Calculated properties

compound & case & functional & remark & adsorption energy before reaction (negative if bound) [eV] & reaction energy (from the separated reactants to the product) [eV] \\
\hline
OH-terminated SiO$_2$(101) (α-cristobalite, single silanols, 4.9 OH nm⁻²) & etch step (*O)2SiCl2 + Cl2(g) → (*O)SiCl3 + *OCl (Cl2 breaking the Si-O back bond; once the site has reacted with 1 HCl), simulation box with 1.63 nm² in-plane area & rev-vdW-DF2//r²SCAN+rVV10 & not checked against measurements & -0.36 & 1.18 \\